DFT results

| crystal | case | functional | remark | energy per atom relative to the bulk metal [eV] | binding energy per atom against free atoms (positive if bound) [eV] |
|---|---|---|---|---|---|
| Ta_3 cluster on the clean Ti-terminated TiN(111) surface | lowest form found, unreacted with the surface | r2SCAN+rVV10 | this method missed its lab check; the slab's magnetism may be an artefact | 1.33 | 6.97 |
| cluster of 2 Rh atoms on adsorbate-free Si(100) in the p(2×2) buckled-dimer reconstruction | lowest form found, including any reaction with the surface | rev-vdW-DF2 | the same calculation in r2SCAN+rVV10 missed its lab check; it reacts with the surface, and a lower structure may well be missing | 0.35 | 5.76 |